{"compound": "gas-phase reaction InCl2(NHEt) → InHCl2 + HN=CHMe", "method": "CCSD(T)//PBE0-D3(BJ)", "remark": "not checked against measurements", "reaction enthalpy at 298 K [kJ mol⁻¹]": 92.2}
{"compound": "gas-phase reaction Al(EtCp)I2 → Al(cyclo[C(CH2)CHCHCHCH])I2 + CH3", "method": "CCSD(T)//PBE0-D3(BJ)", "remark": "not checked against measurements", "reaction enthalpy at 298 K [kJ mol⁻¹]": 330.8}
{"compound": "gas-phase reaction CH2CHOH → C2H2 + H2O", "method": "rev-vdW-DF2//PBE0-D3(BJ)", "remark": "not checked against measurements", "reaction enthalpy at 298 K [kJ mol⁻¹]": 136.2}
{"compound": "gas-phase abstraction TiCpCl3 + CH3 → TiCpCl2 + CH3Cl", "method": "ωB97M-V//ωB97X-D3(BJ)", "remark": "this method missed its lab check on transition metals' reaction enthalpies", "enthalpy of reaction at 298 K [kJ mol⁻¹]": -29.5, "ΔG of reaction at 100 °C and 1 bar [kJ mol⁻¹]": -32.7, "ΔG of reaction at 200 °C and 1 bar [kJ mol⁻¹]": -32.9, "ΔG of reaction at 300 °C and 1 bar [kJ mol⁻¹]": -32.7, "ΔG of reaction at 400 °C and 1 bar [kJ mol⁻¹]": -32.3}
{"compound": "insertion channel of the gas-phase SiF2 + WO2Cl2 reaction leading to WO2(SiClF2)Cl", "method": "PW6B95-D3(BJ)//ωB97X-D3(BJ)", "remark": "the same calculation in ωB97M-V missed its lab check on transition metals' reaction enthalpies; a species has a lower, rearranged form", "enthalpy of reaction at 298 K [kJ mol⁻¹]": -98.6}
{"compound": "gas-phase reaction BCl3 + HF → BFCl2 + HCl", "method": "r²SCAN-D4//PBE0-D3(BJ)", "reaction enthalpy at 298 K [kJ mol⁻¹]": -61.6}
{"compound": "gas-phase reaction CoCp(CO)2 + Si(NH2)4 → Co(NH2)(CO)2 + Si(NH2)3(cyclo[CHCHCHCHCH])", "system": "second reactant: a molecular model of an amino group; surface modeled: silicon nitride", "method": "r²SCAN-D4//ωB97X-D3(BJ)", "remark": "not checked against measurements; a ground state's spin is unsure", "enthalpy of reaction at 298 K [kJ mol⁻¹]": 255.9}
{"compound": "gas-phase reaction Zr(OiPr)4 + NH3 → Zr(NH2)(OiPr)3 + iPrOH", "method": "PBE0-D3(BJ)", "remark": "not checked against measurements", "reaction enthalpy at 298 K [kJ mol⁻¹]": 78.1, "reaction entropy at 298 K and 1 bar [J/(mol K)]": 33}
{"compound": "gas-phase reaction HfF4 + NH3 → HfF3(NH2) + HF", "method": "PBE0-D3(BJ)", "remark": "not checked against measurements", "reaction enthalpy at 298 K [kJ mol⁻¹]": 101.6, "reaction entropy at 298 K and 1 bar [J/(mol K)]": 27}
{"compound": "gas-phase reaction MoF5 → MoF4 + F", "method": "r²SCAN-D4//PBE0-D3(BJ)", "reaction enthalpy at 298 K [kJ mol⁻¹]": 424.3}
{"compound": "Pt(CH3)2(CO) + Si2H6 → Pt(SiH3)2(CH3)2(CO) (gas phase, oxidative addition)", "method": "PW6B95-D3(BJ)//ωB97X-D3(BJ)", "remark": "the same calculation in ωB97M-V missed its lab check on transition metals' reaction enthalpies; a species has a lower, rearranged form; the bond is only partly broken in the product", "enthalpy of reaction at 298 K [kJ mol⁻¹]": -104.0}
{"compound": "gas-phase reaction SiH2F2 → SiF2 + H2", "method": "rev-vdW-DF2//PBE0-D3(BJ)", "remark": "not checked against measurements", "reaction enthalpy at 298 K [kJ mol⁻¹]": 119.7}